DFT results

[optB86b-vdW on r2SCAN geometries] CNb in Fm-3m, Ti impurity, chemical-potential range limited by precipitation of the pure elements or by vacancies forming spontaneously, without other compounds as competing phases (remark: not checked against measurements; this route is in doubt): activation energy for interstitial diffusion at equilibrium under Nb-rich conditions, referenced to the most stable site = 10.11 eV, activation energy for interstitial diffusion at equilibrium under C-rich conditions, referenced to the most stable site = 10.24 eV